According to r2SCAN+D3(BJ), C₁₀H₄Br₂N₄S₄ (P2₁/c) (at 4 GPa) has a lowest q = 0 optical phonon frequency ν_opt (minus sign if imaginary) of 41.88 1/cm.